## bare C54-TiSi₂(001) surface relative to amorphous SiO₂ (OH density 4.1 nm⁻²), initial uptake of MoCl5 after the inhibitor aniline (100 Pa; a layer with a one-molecule gap in each cell wherever it stays), precursor at 10 Pa
transition-state theory on r2SCAN+rVV10 (no better than guessing on published processes) results
remark: this method missed its lab check on sticking probabilities; first steps on ideal surfaces, not a film's selectivity; one patch of a glass that a learned potential made; the limits are for a further step that takes 1 s or no time; the slab has a lower form; this approach missed its lab check on selectivity; uptake on SiO2 may be too low; uptake on TiSi2(001) is rough
lower limit of log10 of the uptake rate on TiSi₂(001) over that on SiO₂ at 550 °C: -0.4
upper limit of the base-10 logarithm of the uptake rate on TiSi₂(001) relative to SiO₂ at 550 °C: 2.2